{"formula": "LiNbO3-type magnesium metastannate", "experiment": "MgSnO3 (phase not stated): optical gap = 3.38 eV (film, direct allowed, spray-deposited from 1:1 Mg:Sn solution, annealed at 500 C, Tauc plot)", "xc": "DFT-HSE06", "theoretical least direct gap [eV]": 4.32, "theoretical band gap with spin-orbit coupling [eV]": 4.20}
{"formula": "Nb2S", "sg": "P4/nmm", "xc": "phonons alone in r2SCAN, at 300 K", "mean free path of electrons at 300 K in r2SCAN [nm]": 4.0}
{"formula": "Rh2SnSb", "sg": "Pmc21", "xc": "r2SCAN+rVV10", "formation energy [eV/atom]": -0.57}
{"formula": "Zr4N5", "sg": "C2/m", "xc": "DFT-r2SCAN", "mean ε2 of the transitions between bands from 800 to 2500 nm": 10.7, "mean absorption of a small sphere in water from 700 to 1350 nm [μm² per μm³]": 11.3, "mean absorption of a small sphere in water from 400 to 700 nm [μm² per μm³]": 7.8}
{"formula": "La3Cu2", "sg": "R-3", "xc": "DFT-r2SCAN", "volume [Å³/atom]": 27.4}
{"formula": "CaFeOSe", "sg": "Pnma", "case": "(001) surface plane", "xc": "DFT-r2SCAN", "surface energy [J/m2]": 0.70}
{"formula": "Ho2Ir2Si", "sg": "C2/c", "xc": "isotropic Eliashberg theory in r2SCAN", "superconducting temperature by isotropic Eliashberg theory [K]": 3.6}
{"formula": "Li4MgGa", "sg": "P6/mmm", "xc": "DFT-r2SCAN", "volume [Å³/atom]": 17.2}
{"formula": "aluminum monoselenide", "sg": "P63/mmc", "xc": "strained cells' levels (r2SCAN, without spin-orbit coupling)", "electrons' deformation potential [eV]": 2.9}
{"formula": "hexagonal perovskite barium nickelate", "xc": "r2SCAN+U+rVV10", "density [g/cm³]": 6.23, "energy above competing phases [meV/atom]": -72}
{"formula": "BaBe2N2", "sg": "I4/mcm", "xc": "DD-r2SCANH with spin-orbit coupling", "theoretical band gap [eV]": 2.90}
{"formula": "CdBeS2", "sg": "Pna21", "xc": "a model fitted to full electron-phonon transport (PBEsol, on bands fitted to HSE06's, with spin-orbit coupling)", "best power factor with holes, as a mean over directions, by a model fitted to full matrix elements [μW/(cm K²)]": 6.4}
{"formula": "NiAsO3", "sg": "P-31m", "case": "temperature: 300, grain: 50", "xc": "r2SCAN+U", "remark": "without scattering by spins", "lattice thermal conductivity in its best direction at 300 K by the Boltzmann equation in r2SCAN+U [W/(m K)]": 21.20, "mean lattice thermal conductivity with one isotope of each element at 300 K by the Boltzmann equation in r2SCAN+U [W/(m K)]": 19.22, "lattice thermal conductivity along a at 300 K by the Boltzmann equation in r2SCAN+U [W/(m K)]": 21.20, "lattice thermal conductivity along b at 300 K by the Boltzmann equation in r2SCAN+U [W/(m K)]": 21.20, "lattice thermal conductivity along c at 300 K by the Boltzmann equation in r2SCAN+U [W/(m K)]": 14.74}
{"formula": "BaCaGa4O8", "sg": "Imm2", "xc": "PBEsol, with HSE06's band energies", "acoustic phonons' share of the electrons' resistance, to the nearest 5% [%]": 5, "momentum relaxation time of electrons [fs]": 12, "electron mobility from full matrix elements, along the best axis [cm²/(V s)]": 59, "size of the Seebeck coefficient with 10¹⁸ electrons per cm³, by that model [μV/K]": 330, "electrons' density-of-states mass on HSE06's bands [mₑ]": 0.37, "weighted electron mobility, the mobility times the density-of-states mass to the power 3/2 [cm²/(V s)]": 13}
{"formula": "CdAsP", "sg": "I212121", "xc": "DFT-r2SCAN", "bulk modulus [GPa]": 48}
{"formula": "CaMg4Au2", "sg": "P42/mnm", "xc": "DFT-r2SCAN", "volume [Å³/atom]": 21.9}